## the gas-phase oxygen transfer Ir(Me-amd)(CO) + N2O → IrO(Me-amd)(CO) + N2, Me-amd: N,N'-dimethylacetamidinate
ωB97X-D3(BJ) results
Hirshfeld atomic charge on iridium in reactant 1: 0.06 e
length of the reacting N–O bond in the second reactant: 1.18 Å
Mayer's bond order for the reacting nitrogen-oxygen bond in the second-listed reactant: 1.74
net atomic charge of the reacting N in reactant 2 by Hirshfeld partitioning: 0.22 e

## the gas-phase oxidative addition Ir(Me-amd)(CO)2 + SiH2Cl2 → Ir(Me-amd)(SiH2Cl)Cl(CO)2, Me-amd: N,N'-dimethylacetamidinate
ωB97X-D3(BJ) results
Hirshfeld atomic charge on iridium in reactant 1: 0.06 e
length of the reacting Si–Cl bond in the second reactant: 2.04 Å
Mayer's bond order for the reacting silicon-chlorine bond in the second-listed reactant: 1.18
Hirshfeld charge on Si in the second reactant: 0.35 e